First-principles data

Calculations on (Mg,Nb)-codoped HfO2 in the non-polar Pbcn phase, with Mg on 6.25% and Nb on 12.5% of cation sites (zero stress, one Hf26Nb4Mg2O64 special quasirandom structure (SQS)) with r2SCAN+rVV10 (remark: not checked against measurements) yield an energy relative to the polar Pca21 phase of 46.4 meV per formula unit. Calculations on the P21/c monoclinic phase of ZrO2 with La dopants on 12.5% of cation sites and W co-dopants on 6.25% (zero stress, one Zr26La4W2O64 special quasirandom structure (SQS)) with r2SCAN+rVV10 (remark: not checked against measurements; the monoclinic phase is strongly distorted) yield an energy relative to the polar Pca21 phase of -27.5 meV per formula unit. Calculations on antipolar orthorhombic (Pbca) ZrO2 co-doped with 6.25 cat.% Zn and 6.25 cat.% W (zero stress, one Zr28Zn2W2O64 special quasirandom structure (SQS)) with LDA (remark: not checked against measurements) yield an energy relative to the polar Pca21 phase of -6.3 meV per formula unit. Calculations on P21/c monoclinic HfO2 with 12.5% La and 6.25% Si cation-site substitution and 3.12% compensating O-site vacancies (zero stress, one Hf26La4Si2O62 special quasirandom structure (SQS)) with PBEsol (remark: not checked against measurements; a more distorted form of the stress-free monoclinic phase is lower) yield an energy relative to the polar Pca21 phase of 3.1 meV per formula unit. Calculations on antipolar orthorhombic (Pbca) HfO2 co-doped with 6.25 cat.% Al and 3.12 cat.% W (zero stress, one Hf29Al2WO64 special quasirandom structure (SQS)) with r2SCAN (remark: not checked against measurements) yield an energy relative to the polar Pca21 phase of 2.9 meV per formula unit. Calculations on orthorhombic antipolar Hf0.75Zr0.25O2 (space group No. 61, Pbca) containing lanthanum on 6.25% of its cation sites and charge-balancing oxygen vacancies on 1.56% of its O sites (zero stress, one Hf23Zr7La2O63 special quasirandom structure (SQS)) with r2SCAN (remark: not checked against measurements) yield an energy relative to the polar Pca21 phase of -7.1 meV per formula unit. Calculations on monoclinic P21/c Hf0.5Zr0.5O2 with 12.5% cation-site Tb doping and 3.12% of O sites vacant for charge compensation (zero stress, one Hf14Zr14Tb4O62 special quasirandom structure (SQS)) with HSE06 on r2SCAN+rVV10 geometries (remark: not checked against measurements) yield an energy relative to the polar Pca21 phase of -37.4 meV per formula unit. With PBEsol, we obtain for the P21/c monoclinic phase of HfO2 with Sc dopants on 12.5% of cation sites and Mo co-dopants on 6.25% (zero stress, one Hf26Sc4Mo2O64 special quasirandom structure (SQS)) (remark: not checked against measurements) an energy relative to the polar Pca21 phase of -64.0 meV per formula unit. With PBEsol, we obtain for t-Hf0.5Zr0.5O2:Ho (P42/nmc) with 6.25% Ho on the cation sublattice and 1.56% charge-compensating V_O on the O sublattice (zero stress, one Hf15Zr15Ho2O63 special quasirandom structure (SQS)) (remark: the same calculation in r2SCAN+rVV10 missed its lab check) an energy relative to the polar Pca21 phase of 18.3 meV per formula unit. Calculations on carbon-substituted ZrO2 in the antipolar orthorhombic Pbca structure (1.56% of anion sites substituted, compensating vacancies on 1.56% of oxygen sites) (fully relaxed Zr32CO62 supercell) with LDA (remark: not checked against measurements) yield an energy relative to the polar Pca21 phase of -9.3 meV per formula unit. Calculations on antipolar orthorhombic (Pbca) HfO2 co-doped with 6.25 cat.% Si and 6.25 cat.% Ti (zero stress, one Hf28Si2Ti2O64 special quasirandom structure (SQS)) with LDA (remark: not checked against measurements; the polar phase is strongly distorted) yield an energy relative to the polar Pca21 phase of 11.6 meV per formula unit. Calculations on monoclinic P21/c Hf0.5Zr0.5O2 with 6.25% cation-site Pr doping and 1.56% of O sites vacant for charge compensation (zero stress, one Hf15Zr15Pr2O63 special quasirandom structure (SQS)) with LDA (remark: not checked against measurements) yield an energy relative to the polar Pca21 phase of -19.0 meV per formula unit. Calculations on tetragonal (P42/nmc) ZrO2 co-doped with 6.25 at.% Mg and 12.5 at.% Ta (cation basis) (zero stress, one Zr26Ta4Mg2O64 special quasirandom structure (SQS)) with LDA (remark: the same calculation in r2SCAN+rVV10 missed its lab check) yield an energy relative to the polar Pca21 phase of 14.4 meV per formula unit. With HSE06 on r2SCAN+rVV10 geometries, we obtain for antipolar orthorhombic (Pbca) Hf0.5Zr0.5O2 co-doped with 6.25 cat.% Sr and 6.25 cat.% W (zero stress, one Hf14Zr14Sr2W2O64 special quasirandom structure (SQS)) (remark: not checked against measurements) an energy relative to the polar Pca21 phase of -7.1 meV per formula unit. With LDA, we obtain for the P21/c monoclinic phase of Hf0.5Zr0.5O2 with La dopants on 3.12% of cation sites and P co-dopants on 3.12% (zero stress, one Hf15Zr15LaPO64 special quasirandom structure (SQS)) (remark: not checked against measurements) an energy relative to the polar Pca21 phase of -19.6 meV per formula unit. Calculations on orthorhombic antipolar HfO2 (space group No. 61, Pbca) containing potassium on 6.25% of its cation sites and charge-balancing oxygen vacancies on 4.69% of its O sites (zero stress, one Hf30K2O61 special quasirandom structure (SQS)) with PBEsol (remark: not checked against measurements; the polar phase is strongly distorted) yield an energy relative to the polar Pca21 phase of -28.2 meV per formula unit. Calculations on monoclinic (P21/c) ZrO2 where Ta occupies 6.25% of the cation sites and N occupies 3.12% of the anion sites (zero stress, one Zr30Ta2O62N2 special quasirandom structure (SQS)) with r2SCAN (remark: not checked against measurements) yield an energy relative to the polar Pca21 phase of -56.7 meV per formula unit. With LDA, we obtain for orthorhombic antipolar ZrO2 (space group No. 61, Pbca) containing thulium on 18.8% of its cation sites and charge-balancing oxygen vacancies on 4.69% of its O sites (zero stress, one Zr26Tm6O61 special quasirandom structure (SQS)) (remark: not checked against measurements; the polar phase is strongly distorted; a more distorted form of the stress-free antipolar phase is lower) an energy relative to the polar Pca21 phase of 2.3 meV per formula unit. With r2SCAN+rVV10, we obtain for t-ZrO2:Tm (P42/nmc) with 12.5% Tm on the cation sublattice and 3.12% charge-compensating V_O on the O sublattice (zero stress, one Zr28Tm4O62 special quasirandom structure (SQS)) (remark: this method missed its lab check) an energy relative to the polar Pca21 phase of -39.9 meV per formula unit. Calculations on antipolar orthorhombic (Pbca) ZrO2 with Ca on 3.12% of the cation sites and Nb on 6.25% of the cation sites (stress-free, one quasi-random Zr29Nb2CaO64 cell) with r2SCAN (remark: not checked against measurements) yield an energy relative to the polar Pca21 phase of -9.9 meV per formula unit. Calculations on tetragonal (P42/nmc) Hf0.5Zr0.5O2 co-doped with 6.25 at.% Al and 6.25 at.% P (cation basis) (zero stress, one Hf14Zr14Al2P2O64 special quasirandom structure (SQS)) with PBEsol (remark: the same calculation in r2SCAN+rVV10 missed its lab check; the tetragonal cell is distorted, and is tetragonal only on average) yield an energy relative to the polar Pca21 phase of -93.3 meV per formula unit. Calculations on antipolar Pbca Hf0.5Zr0.5O2 co-doped with 12.5% Ta on the cation sublattice and 6.25% N on the anion sublattice (zero stress, one Hf14Zr14Ta4O60N4 special quasirandom structure (SQS)) with PBEsol (remark: not checked against measurements) yield an energy relative to the polar Pca21 phase of -7.4 meV per formula unit. Calculations on monoclinic (P21/c) ZrO2 with Ca on 3.12% of the cation sites, compensating vacancies on 1.56% of the O sites and uncompensated vacancies on 3.12% of the O sites (stress-free, one quasi-random Zr31CaO61 cell) with r2SCAN (remark: not checked against measurements; a structure wasn't relaxed in its final electronic state; sensitive to the k-mesh or electronic state) yield an energy relative to the polar Pca21 phase of -41.1 meV per formula unit. Calculations on t-Hf0.5Zr0.5O2:Ho (P42/nmc) with 12.5% Ho on the cation sublattice and 3.12% charge-compensating V_O on the O sublattice (zero stress, one Hf14Zr14Ho4O62 special quasirandom structure (SQS)) with LDA (remark: the same calculation in r2SCAN+rVV10 missed its lab check) yield an energy relative to the polar Pca21 phase of -31.5 meV per formula unit. Calculations on antipolar orthorhombic (Pbca) HfO2 co-doped with 3.12 cat.% Ca and 3.12 cat.% W (zero stress, one Hf30CaWO64 special quasirandom structure (SQS)) with r2SCAN+rVV10 (remark: not checked against measurements) yield an energy relative to the polar Pca21 phase of -20.4 meV per formula unit. With LDA, we obtain for the P21/c monoclinic phase of ZrO2 with La dopants on 6.25% of cation sites and W co-dopants on 3.12% (zero stress, one Zr29La2WO64 special quasirandom structure (SQS)) (remark: not checked against measurements) an energy relative to the polar Pca21 phase of -18.9 meV per formula unit. With HSE06 on r2SCAN+rVV10 geometries, we obtain for tetragonal (P42/nmc) HfO2 co-doped with 9.38 at.% Y and 9.38 at.% V (cation basis) (zero stress, one Hf26Y3V3O64 special quasirandom structure (SQS)) (remark: the same calculation in r2SCAN+rVV10 missed its lab check) an energy relative to the polar Pca21 phase of -20.5 meV per formula unit. Calculations on antipolar orthorhombic (Pbca) ZrO2 co-doped with 3.12 cat.% Al and 3.12 cat.% V (zero stress, one Zr30AlVO64 special quasirandom structure (SQS)) with r2SCAN+rVV10 (remark: not checked against measurements) yield an energy relative to the polar Pca21 phase of 0.8 meV per formula unit. Calculations on antipolar orthorhombic (Pbca) HfO2 co-doped with 6.25 cat.% Sr and 6.25 cat.% W (zero stress, one Hf28Sr2W2O64 special quasirandom structure (SQS)) with PBEsol (remark: not checked against measurements) yield an energy relative to the polar Pca21 phase of -14.5 meV per formula unit. With r2SCAN+rVV10, we obtain for nonpolar orthorhombic Pbcn Hf0.5Zr0.5O2 co-doped with 6.25% La on the cation sublattice and 3.12% H on the anion sublattice (zero stress, one Hf15Zr15La2O62H2 special quasirandom structure (SQS)) (remark: not checked against measurements) an energy relative to the polar Pca21 phase of 88.9 meV per formula unit. Calculations on tetragonal (P42/nmc) ZrO2 co-doped with 6.25 at.% La and 3.12 at.% Mo (cation basis) (zero stress, one Zr29La2MoO64 special quasirandom structure (SQS)) with LDA (remark: the same calculation in r2SCAN+rVV10 missed its lab check) yield an energy relative to the polar Pca21 phase of -27.0 meV per formula unit. Calculations on tetragonal (P42/nmc) ZrO2 co-doped with 6.25 at.% Zn and 6.25 at.% Mo (cation basis) (zero stress, one Zr28Zn2Mo2O64 special quasirandom structure (SQS)) with HSE06 on r2SCAN+rVV10 geometries (remark: the same calculation in r2SCAN+rVV10 missed its lab check; the tetragonal cell is distorted, and is tetragonal only on average) yield an energy relative to the polar Pca21 phase of -10.6 meV per formula unit.